Simulation summary

[r²SCAN] Sc4CoRh3 in Pmmm, #47: mean atoms-in-molecules (AIM) basin volume for Sc = 10.3 Å3, mean atoms-in-molecules (AIM) basin volume for Co = 19.7 Å3, mean atoms-in-molecules (AIM) basin volume for Rh = 23.3 Å3